otherwise clean Si(001)-2×1 with one Sb atom replacing the atom at the nearest equivalent top site not bonded to the site, reaction Cl* + H* → HCl(g) (recombinative desorption) at neighbouring atoms of two dimers in one row (Si-Cl and Si-H), 2.36 nm² surface cell by r2SCAN+rVV10 (remark: not checked against measurements) => reaction energy with products at infinite separation 2.87 eV
H-terminated Ge(100)-(2×1), one H per dimer atom, etch step (*Ge)GeBr3 + Br(g) → *Ge• + GeBr4(g) (Br• breaking the last Ge-Ge back bond; once the site has reacted with 2 HBr), 1.28 nm² surface cell by r2SCAN+rVV10 (remark: not checked against measurements; a structure isn't fully relaxed; without the halogen atom's spin-orbit coupling) => reaction energy from the separated reactants to the separated products -0.97 eV